Computed values

the exchange reaction InCl3(g) + In(CH3)3(g) → In(CH3)Cl2(g) + In(CH3)2Cl(g) was studied in ωB97X-D3(BJ), where its first reactant's reacting In–Cl bond length equals 2.28 Å, its Mayer bond index for the In-Cl bond that reacts in the first reactant equals 1.06, its In Hirshfeld charge (first reactant) equals 0.67 e, its second reactant's reacting In–C bond length equals 2.15 Å, its BO_Mayer(In–C) of the reacting bond in reactant 2 equals 1.03 and its In Hirshfeld charge (reactant 2) equals 0.60 e.
Within ωB97X-D3(BJ), an intermediate complex in the ligand exchange In(CH3)Cl2 + Al(CH3)3 → In(CH3)2Cl + Al(CH3)2Cl in the gas phase (singlet state, after bond formation but before bond cleavage) is found to have a r_In–Cl (bond cleaved in the reaction) of 2.52 Å, an In-Cl Mayer bond order (bond broken by the reaction) of 0.43, a r_Al–C (bond cleaved in the reaction) of 2.16 Å, an Al-C Mayer bond order (bond broken by the reaction) of 0.60, a r(In–C) for the bond made in the reaction of 2.30 Å and an In-C MBO (bond formed on reaction) of 0.55.
the exchange reaction InCl3(g) + SiH2I2(g) → InCl2I(g) + SiH2ClI(g) was studied in ωB97X-D3(BJ), where its first reactant's reacting In–Cl bond length equals 2.28 Å, its Mayer bond index for the In-Cl bond that reacts in the first reactant equals 1.06, its In Hirshfeld charge (first reactant) equals 0.67 e, its second reactant's reacting Si–I bond length equals 2.41 Å, its BO_Mayer(Si–I) of the reacting bond in reactant 2 equals 1.18 and its Si Hirshfeld charge (reactant 2) equals 0.24 e.
Within ωB97X-D3(BJ), the exchange reaction In(C2H5)2Cl(g) + Zn(C2H5)2(g) → In(C2H5)3(g) + Zn(C2H5)Cl(g) is found to have a first reactant's reacting In–Cl bond length of 2.37 Å, a Mayer bond index for the In-Cl bond that reacts in the first reactant of 0.91, an In Hirshfeld charge (first reactant) of 0.60 e, a second reactant's reacting Zn–C bond length of 1.96 Å, a BO_Mayer(Zn–C) of the reacting bond in reactant 2 of 0.97 and a Zn Hirshfeld charge (reactant 2) of 0.48 e.